Simulation summary

RbLiHgF6 in P312, no. 149; HSE06 (remark: doubtful: it includes the strain energy of another functional's geometry); E_f: -1.68 eV/atom
Si2CGe(100) surface in C2, no. 5, 17.2-Å-thick slab; HSE06; EA: 4.48 eV
PbCl2-type europium(II) chloride, neutral Cl vacancy (V_Cl) (12-fold site), periodic cell with 24 atoms; PBEsol; average outward breathing displacement of the defect's nearest neighbours: -0.095 Å; largest displacement magnitude among host-lattice atoms: 0.215 Å
Sc3CAs in Cmcm, no. 63; r2SCAN; average volume per atom: 17.3 Å^3/atom
MgNiSi in Pnma; MACE-MPA-0 (machine-learned potential); incompressibility: 106 GPa
BaYIn2 in P4/mmm, (110) surface, 8.3 Å film; r2SCAN; average nearest-neighbor distance: 3.270 Å; separation of the film's two opposite outermost atomic planes: 6.611 Å; shortest interatomic distance: 3.100 Å
In6GaSb7 in C2/m, no. 12, Sn-on-In substitution (Sn_In) (site 1 of 3), site fraction 1/18; HSE06; electronic DOS in a window of about ±0.4 eV centered on the Fermi energy: 0.523 states/eV per atom
Ti4Nb3Pd in Pmmm, neutral Nb vacancy (14-fold site), 32-atom cell, from the pure elements; PET-MAD-S 1.6 (machine-learned potential); energy of formation: 1.86 eV
PdNiCuIn2 in P3m1, (11-20) surface, 4.3 Å film; MACE-MPA-0 (machine-learned potential); specific surface energy: 0.83 J/m²
Sc3RhCo2Ge3(010) surface in Amm2, no. 38, 22.1-Å-thick slab; r2SCAN+rVV10; work function Φ: 3.76 eV
MoBr4 in C2/m, neutral Br vacancy (site 2 of 3), 30-atom cell, Mo-rich; r2SCAN+rVV10; energy of formation: 1.14 eV
fcc palladium; PBEsol; electronic DOS in a window of about ±0.2 eV centered on the Fermi energy: 2.217 states/eV per atom; average band velocity magnitude at EF: 2.952 10⁵ m/s